YbSbO4 (#141); PET-OMat-S (machine-learned potential); G_Hill: 46.49 GPa; VRH-averaged elastic modulus E: 124.7 GPa; elastic modulus C11: 211.3 GPa; elastic modulus C12: 63.57 GPa; elastic modulus C13: 92.97 GPa; elastic modulus C33: 281.9 GPa